[r²SCAN, of the electrons alone] Hg(SCN)2 (space group C2/m): optical birefringence = 0.636, real part of the refractive index = 1.944
[r²SCAN, of the electrons alone] MgBeBr4 (space group C2/m): optical birefringence = 0.085, real part of the refractive index = 1.789
[HSE06, of the electrons alone, at long wavelengths] KCuO (space group I4/mmm): optical birefringence = 0.140, real part of the refractive index = 1.783
[r²SCAN, of the electrons alone] NbSe2Cl2 (space group P-1): optical birefringence = 0.392, real part of the refractive index = 2.382